Formula	System	Functional	Remark	Formation energy with EF at the electrode Fermi level, relative to N2 molecules [eV]
an N vacancy in a stack of monoclinic HfO2(010) between TiN(001) electrodes with 7.5 more O per nm²	4.4 Å inside the electrode from interface 1, at a site bonded to 6 Ti, 9.4×10¹³ per cm²	PBEsol	one site in one model; not checked against measurements	2.78